Relaxed structures from a DFT study of the recoil ejection of H2O from the surface of a rearranged form of amorphous SiO2 with OH, then modified (added HCl: 1.4 per nm²)

They can include metastable forms, forms that only their symmetry keeps from distorting, and reference structures, such as a clean host or a free molecule. Many lattices were held, and may come from another functional. Learned potentials proposed many of the starting structures, and made any amorphous part.

A slab (2 Cl, 14 H, 60 O and 29 Si atoms), relaxed in r2SCAN with the first 34 atoms held:
105
Lattice="12.0481 0 0 -0.1842 12.0409 0 0 0 25.2" pbc="T T F"
H 6.495 8.504 2
H 1.397 2.37 2.221
H 5.891 4.253 2.189
H 11.44 11.547 2.235
O 0.269 11.591 2.618
O 0.771 2.226 2.933
O 8.161 3.645 3.092
H 10.633 4.226 3.212
Si 6.606 3.958 3.436
Si 6.571 8.685 3.449
Si 0.771 0.764 3.654
O 7.192 10.182 3.743
H 2.94 4.14 3.884
Si 9.444 3.98 4.027
O 5.941 2.668 4.147
O 7.549 7.546 4.092
O 5.076 8.57 4.086
O 2.237 0.405 4.21
O 6.488 5.182 4.481
O 9.145 0.083 4.704
O 11.695 0.874 4.784
O 9.067 5.368 4.81
O 3.884 10.753 4.875
O 9.703 2.679 4.951
Si 7.654 6.183 4.968
Si 7.948 10.878 5
Si 3.326 0.06 5.346
Si 10.2 1.178 5.301
Si 4.285 9.267 5.312
O 8.806 9.659 5.647
O 2.968 8.441 5.835
O 6.863 11.426 6.101
O 5.329 9.28 6.562
O 2.308 11.819 6.685
Si 2.854 4.254 5.334
O 4.442 1.172 5.631
Si 5.277 2.542 5.613
O 2.706 5.832 5.599
O 4.252 3.735 5.97
O 1.637 3.435 6.053
O 7.497 6.43 6.548
Si 2.978 7.023 6.629
O 6.487 2.611 6.656
O 10.226 1.101 6.924
Si 9.234 9.615 7.228
O 4.459 6.912 7.3
O 11.47 3.335 7.537
O 10.7 10.22 7.527
Si 1.038 3.217 7.552
O 9.193 8.085 7.725
Si 6.975 11.554 7.722
O 8.839 3.209 7.804
O 1.85 6.963 7.776
Si 10.23 2.38 7.937
Si 7.942 7.078 7.948
Si 5.199 8.258 7.855
Si 7.378 2.525 7.981
O 1.438 1.755 8.114
O 8.117 10.449 8.11
Si 2.08 0.263 8.164
O 7.693 0.951 8.227
O 6.656 7.929 8.449
O 1.583 4.407 8.509
O 5.578 11.356 8.511
O 0.835 11.216 8.721
Si 11.488 10.438 8.942
Si 1.43 5.946 8.965
O 3.392 0.337 9.096
O 8.371 6.042 9.09
O 4.295 8.824 9.062
O 6.569 3.174 9.207
O -0.096 6.329 9.367
O 10.391 1.895 9.473
O 11.655 8.984 9.616
Si 4.622 11.921 9.722
O 10.567 11.332 9.92
H 7.985 10.022 9.99
O 2.361 6.21 10.271
Si 11.5 7.555 10.353
O 5.507 1.116 10.479
Si 10.431 0.716 10.59
Si 6.057 2.624 10.655
H 10.02 4.208 10.684
Si 8.794 6.118 10.668
Si 4.365 9.128 10.667
O 10 7.213 10.828
O 4.371 10.744 10.795
O 7.794 9.971 10.941
O 9.273 4.62 11.135
O 4.844 3.52 11.213
H 6.485 9.121 11.298
H 8.094 10.827 11.3
O 9.027 0.521 11.355
O 3.034 8.522 11.358
O 5.688 8.512 11.365
H 8.416 1.277 11.545
H 6.875 7.111 11.495
Si 2.119 7.207 11.539
O 7.369 2.582 11.638
H 7.975 3.355 11.588
H 4.986 4.404 11.567
O 7.535 6.401 11.615
O 0.535 7.58 11.579
Cl 11.916 1.226 11.875
Cl 2.641 6.259 13.239
